Simulation summary

Rh2O3(II)-type alumina / HSE06@PBE / theoretical minimum direct band gap 7.417 eV [lab value: Al2O3 (α (sapphire), R-3c): band gap 8.8 eV]
HgBr (mercurous bromide) [I4/mmm], shear strain of +1.12% between the [110] and [001] directions / r2SCAN+rVV10 / theoretical minimum direct band gap 2.853 eV
ordered HfS0.4Se1.6 [P-3m1], ordered P-3m1 structure with 10% unlike-atom pairs / HSE06@PBE / theoretical minimum direct band gap 2.100 eV
ordered Mg0.375Cd0.375Zn0.25O [Pmm2] / HSE06@PBE / theoretical minimum direct band gap 2.720 eV
O6ScSr2Ta [R-3] / AM05 / theoretical minimum direct band gap 3.630 eV
AlN3Sc2 [Immm] / DFT-HSE06 / theoretical minimum direct band gap 2.878 eV
AlTaO4 (aluminum tantalate) [I41md] / HSE06@PBE / theoretical minimum direct band gap 4.617 eV
ordered Si0.625Ge0.375 [P-43m], -0.75% uniaxial deformation along [110] / r2SCANh / theoretical minimum direct band gap 1.060 eV
ordered In1.25Ga0.75O3 [P1], biaxially strained by -1% in the (001) plane / DFT-PBE / theoretical minimum direct band gap 1.253 eV
HfGeO4 (hafnium germanate) [C2/m], at the lattice parameters of HfTiO4 / LDA+U / theoretical minimum direct band gap 3.610 eV
ordered GaP0.5As0.5 [Pmn21], biaxially strained by +1% in the (001) plane / GW (G0W0 from PBE) / theoretical minimum direct band gap 1.732 eV [lab value: GaP0.5As0.5 (alloy, F-43m): smallest direct gap 2.04 eV (polycrystal, 1e+17 carriers per cm³, 300 K, electroreflectance)]
cubic perovskite HfO3Sn / HSE06@PBE / theoretical minimum direct band gap 2.759 eV